cotunnite (lead(II) chloride) (Pnma) by r2SCAN+rVV10 => cohesive energy 3.37 eV per atom; vs measured: cohesive energy = 2.74 eV per atom (heats of formation)
Na2ZnSn2S6 (Fdd2) by r2SCAN meta-GGA => cohesive energy 3.39 eV per atom